First-principles data

compound; system; method; remark; result
reaction Mo((CH3)3CN)2(N(CH3)2)2* → Mo((CH3)3CN)2(CH3NCH2)(N(CH3)2)* + H* on Mo(110) precovered with 2.3 (CH3)3CN per nm²; surface cell area 1.75 nm²; rev-vdW-DF2; -; ZPE correction to Ea,fwd -0.16 eV
a Ge dangling bond (backed by three Ge) near the interface of Al2O3 on Ge(001); 0.7 Å into the Ge from interface 1, the upper (001) face of Ge against Al2O3, total charge 0, reaction: Ge-H + H2O → Ge-OH + H2; r2SCAN meta-GGA; "one path at one site in one model; an end point may not be fully relaxed; more than one step, with one saddle converged; the path dips below its start; only H's modes are counted; not checked against measurements"; "ZPE(TS) − ZPE(initial state), H isotope -0.129 eV; zero-point energy of the transition state minus that of the reactant state, with deuterium -0.091 eV; ZPE correction to the reverse activation energy (H) 0.000 eV; zero-point energy correction to the reverse barrier for deuterium 0.000 eV; reaction-energy shift from zero-point motion for ¹H -0.128 eV; difference in zero-point energy between products and reactants, with deuterium -0.091 eV"